As1 In4 N2 Sb1 (P4̄m2) (+1.5% [100] uniaxial strain, lateral dimensions fixed) was studied in PET-OMat-S (machine-learned potential), where its energy relative to the unstrained structure equals 1.566 meV/atom and its applied uniaxial stress (σ > 0 for tension) equals 1.373 GPa. chromium mononitride (I4/mmm) (biaxially strained by +2% in the (110) plane, cell otherwise fixed) was studied in PET-OMat-S (machine-learned potential), where its energy relative to the unstrained structure equals 7.779 meV/atom and its average in-plane stress (σxx + σyy)/2 (tensile > 0) equals 7.208 GPa. Within PET-OMat-S (machine-learned potential), Ag1 Al4 Ba2 Mg1 (C2/m) (-0.8% strain applied along the [010] axis) is found to have an energy relative to the unstrained structure of 0.313 meV/atom and an applied uniaxial stress (σ > 0 for tension) of -0.424 GPa. orthorhombic inverse perovskite Ca₃SiO (Pnma) (biaxially strained by +1% in the (010) plane, cell otherwise fixed) was studied in N12 (remark: doubtful), where its energy relative to the unstrained structure equals 1.655 meV/atom and its average in-plane stress (σxx + σyy)/2 (tensile > 0) equals 1.606 GPa. Au1 Bi1 La1 Sb1 (Pmm2) (-3% strain applied along the [001] axis) was studied in PET-OMAD-S (machine-learned potential), where its energy relative to the unstrained structure equals 3.524 meV/atom and its applied uniaxial stress (σ > 0 for tension) equals -1.431 GPa. YZnSn (P63/mmc) (-0.5% biaxial strain in the (0001) plane) was studied in HSE06 hybrid DFT (remark: doubtful), where its energy relative to the unstrained structure equals 0.534 meV/atom. AuCl3 (P21/c) (+1% biaxial strain in the (001) plane) was studied in MACE-MPA-0+D3(BJ) (machine-learned potential), where its energy relative to the unstrained structure equals 0.286 meV/atom and its average in-plane stress (σxx + σyy)/2 (tensile > 0) equals 0.160 GPa. Within PET-OMAD-S (machine-learned potential), As4 Re1 Rh3 (Pm) (biaxially strained by -1% in the (001) plane) is found to have an energy relative to the unstrained structure of 2.491 meV/atom and an average in-plane stress (σxx + σyy)/2 (tensile > 0) of -2.606 GPa.